Simulation summary

triclinic perovskite bismuth nickelate by r2SCAN+U -> density of states effective mass for electrons 1.1 m₀, effective density of states for electrons at T = 300 K 2.8e+19 cm^-3, CB1–CB2 separation within the CBM spin channel 0.23 eV, spin splitting between the conduction band edges 0.08 eV, hole effective mass 3.4 m₀, hole density-of-states effective mass 3.7 m₀
Ag2ZnAl (Imm2) by r²SCAN -> absorption cross section per unit volume of a small sphere in water from 400 to 700 nm 12 μm²/μm³, absorption cross section per unit volume of a small sphere in water from 700 to 1350 nm 4.4 μm²/μm³
K3Li2RhF9 (P-3m1, no. 164) by r²SCAN -> E above hull 21 meV atom⁻¹, cohesive energy (E_coh) 3.96 eV/atom, density 3.34 g cm⁻³
ZnGaAlS4 (I-4, no. 82) by r²SCAN -> S 3p orbital occupancy per atom 4.8, band center ε_3p − E_VBM of occupied S states -2.18 eV